DFT results

Crystal	Case	Method	Remark	Minimum Si–N bond length [Å]	Longest Si–N bond [Å]	Distance from surface Si to the bonded C atom of the adsorbate [Å]
adsorbate-free β-Si₃N₄(0001)	surface Si atom (bonded to 3 N, and to C of the adsorbate; 0.3 Å below the adsorbate-free surface's top heavy atom) beside reacted Mo(CO)6 (split into C5MoO5 (on N and Si) and CO (on N and Si)), θ = 0.67 nm⁻²	r2SCAN+rVV10	the surface is metastable, as it has a lower form; other products may be lower	1.69	1.80	2.01